β-calcium digermanide; DFT (r2SCAN); current spin polarization (I<sub>maj</sub> − I<sub>min</sub>)/(I<sub>maj</sub> + I<sub>min</sub>): 0.00 %; lowest plasma frequency ω<sub>p</sub> along any direction: 1.33 eV; largest plasma energy ħω_p along any direction: 1.53 eV; resistivity scaling figure of merit ρ<sub>0</sub> × λ: 105.5 10⁻¹⁶ Ω m²; resistivity–mean free path product along the most favorable axis: 93.6 10⁻¹⁶ Ω m²; resistivity times electron mean free path along the axis where the product is largest: 141.5 10⁻¹⁶ Ω m²
cubic SnBi (Fm-3m); r2SCAN+rVV10; current spin polarization (I<sub>maj</sub> − I<sub>min</sub>)/(I<sub>maj</sub> + I<sub>min</sub>): 0.00 %; v<sub>F</sub> (rms): 14.42 10⁵ m/s; lowest plasma frequency ω<sub>p</sub> along any direction: 9.32 eV; resistivity scaling figure of merit ρ<sub>0</sub> × λ: 8.5 10⁻¹⁶ Ω m²; resistivity–mean free path product along the most favorable axis: 8.5 10⁻¹⁶ Ω m²; resistivity times electron mean free path along the axis where the product is largest: 8.5 10⁻¹⁶ Ω m²
monoclinic KTa<sub>2</sub>RuTe<sub>3</sub> (P2<sub>1</sub>/m); DFT (r2SCAN); current spin polarization (I<sub>maj</sub> − I<sub>min</sub>)/(I<sub>maj</sub> + I<sub>min</sub>): 0.00 %; lowest plasma frequency ω<sub>p</sub> along any direction: 0.31 eV; maximum plasma frequency (r2SCAN): 2.60 eV; resistivity scaling figure of merit ρ<sub>0</sub> × λ: 75.7 10⁻¹⁶ Ω m²; resistivity–mean free path product along the most favorable axis: 27.1 10⁻¹⁶ Ω m²; v<sub>F</sub> (rms): 3.27 10⁵ m/s
tetragonal Pt<sub>2</sub>Ag<sub>4</sub>Ga (I4/mmm); DFT (r2SCAN); current spin polarization (I<sub>maj</sub> − I<sub>min</sub>)/(I<sub>maj</sub> + I<sub>min</sub>): 0.00 %; lowest plasma frequency ω<sub>p</sub> along any direction: 7.32 eV; largest plasma energy ħω_p along any direction: 7.64 eV; resistivity scaling figure of merit ρ<sub>0</sub> × λ: 11.4 10⁻¹⁶ Ω m²; resistivity–mean free path product along the most favorable axis: 11.4 10⁻¹⁶ Ω m²; resistivity times electron mean free path along the axis where the product is largest: 11.5 10⁻¹⁶ Ω m²
PtHg4 (Im-3m); DFT (r2SCAN); current spin polarization (I<sub>maj</sub> − I<sub>min</sub>)/(I<sub>maj</sub> + I<sub>min</sub>): 0.00 %; lowest plasma frequency ω<sub>p</sub> along any direction: 3.33 eV; largest plasma energy ħω_p along any direction: 3.33 eV; resistivity scaling figure of merit ρ<sub>0</sub> × λ: 33.3 10⁻¹⁶ Ω m²; resistivity–mean free path product along the most favorable axis: 33.3 10⁻¹⁶ Ω m²; resistivity times electron mean free path along the axis where the product is largest: 33.3 10⁻¹⁶ Ω m²
orthorhombic Er<sub>15</sub>Ga<sub>2</sub>Si<sub>14</sub> (Pmma); r2SCAN+rVV10; current spin polarization (I<sub>maj</sub> − I<sub>min</sub>)/(I<sub>maj</sub> + I<sub>min</sub>): 0.00 %; v<sub>F</sub> (rms): 4.57 10⁵ m/s; resistivity scaling figure of merit ρ<sub>0</sub> × λ: 20.4 10⁻¹⁶ Ω m²; resistivity–mean free path product along the most favorable axis: 8.3 10⁻¹⁶ Ω m²; max. plasma freq.: 5.36 eV
trigonal GaAl<sub>2</sub>C (P3m1); DFT (r2SCAN); current spin polarization (I<sub>maj</sub> − I<sub>min</sub>)/(I<sub>maj</sub> + I<sub>min</sub>): 0.00 %; lowest plasma frequency ω<sub>p</sub> along any direction: 2.85 eV; largest plasma energy ħω_p along any direction: 6.34 eV; resistivity scaling figure of merit ρ<sub>0</sub> × λ: 19.2 10⁻¹⁶ Ω m²; resistivity–mean free path product along the most favorable axis: 14.9 10⁻¹⁶ Ω m²; resistivity times electron mean free path along the axis where the product is largest: 46.2 10⁻¹⁶ Ω m²
Ti5Sn3 (P63/mcm); DFT (r2SCAN); current spin polarization (I<sub>maj</sub> − I<sub>min</sub>)/(I<sub>maj</sub> + I<sub>min</sub>): 0.00 %; lowest plasma frequency ω<sub>p</sub> along any direction: 1.77 eV; largest plasma energy ħω_p along any direction: 2.58 eV; resistivity scaling figure of merit ρ<sub>0</sub> × λ: 26.8 10⁻¹⁶ Ω m²; resistivity–mean free path product along the most favorable axis: 18.9 10⁻¹⁶ Ω m²; resistivity times electron mean free path along the axis where the product is largest: 33.8 10⁻¹⁶ Ω m²